quadruple perovskite CaCu₃Mn₄O₁₂ (Im-3) by r²SCAN+U → electric field gradient Vzz at Ca 0.00 ×10²¹ V/m², electric field gradient Vzz at Cu -7.30 ×10²¹ V/m², ηQ(Cu) 0.11, magnitude of CQ(Cu) 38.8 MHz, frequency of the uppermost Cu NQR line 19.5 MHz, electric field gradient Vzz at Mn -1.13 ×10²¹ V/m²
La₄CSb₂ (I4/mmm) by r²SCAN+rVV10 → electric field gradient Vzz at C 0.72 ×10²¹ V/m², ηQ(C) 0.00, electric field gradient Vzz at Sb -8.82 ×10²¹ V/m², ηQ(Sb) 0.00, magnitude of CQ(Sb) 116 MHz, frequency of the uppermost Sb NQR line 34.8 MHz
MgAg3ZnAl (Cmcm) by r²SCAN → electric field gradient Vzz at Mg 0.22 ×10²¹ V/m², ηQ(Mg) 0.18, magnitude of CQ(Mg) 1.06 MHz, frequency of the uppermost Mg NQR line 0.316 MHz, electric field gradient Vzz at Zn -0.76 ×10²¹ V/m², ηQ(Zn) 0.47
C₄H₈Cl₄O₂Te (Cmcm) by r²SCAN+rVV10 → electric field gradient Vzz at Te 16.4 ×10²¹ V/m², ηQ(Te) 0.73
ZrAt₂Cl (Cmcm) by r²SCAN+rVV10 → electric field gradient Vzz at Cl -3.57 ×10²¹ V/m², ηQ(Cl) 0.24, magnitude of CQ(Cl) 7.06 MHz, frequency of the uppermost Cl NQR line 3.57 MHz
C₄H₃BF₂LiNO₄ (Pnma) by r²SCAN+rVV10 → electric field gradient Vzz at Li 0.034 ×10²¹ V/m², ηQ(Li) 0.18, magnitude of CQ(Li) 0.033 MHz, frequency of the uppermost Li NQR line 0.016 MHz, electric field gradient Vzz at B 0.61 ×10²¹ V/m², ηQ(B) 0.36
V₄MnRh₅ (P4/mmm) by r²SCAN → electric field gradient Vzz at Mn -0.95 ×10²¹ V/m², ηQ(Mn) 0.00, magnitude of CQ(Mn) 7.60 MHz, frequency of the uppermost Mn NQR line 2.28 MHz
PbCo(SeO₃)₂ (Pna2₁) by r²SCAN+U → electric field gradient Vzz at Pb 6.49 ×10²¹ V/m², ηQ(Pb) 0.46, electric field gradient Vzz at Co 8.32 ×10²¹ V/m², ηQ(Co) 0.87, magnitude of CQ(Co) 84.5 MHz, frequency of the uppermost Co NQR line 16.6 MHz